Calculated properties

| formula | symmetry | system | method | remark | specific surface energy [J/m2] |
|---|---|---|---|---|---|
| ScNiCu | Cmcm | (100) slab, 7.9 Å film | PBEsol | - | 1.8 |
| BaMg2AgGa | I4mm | (100) slab, 4.7 Å film | vdW-DF2 | doubtful: it includes the strain energy of another functional's geometry | 0.6 |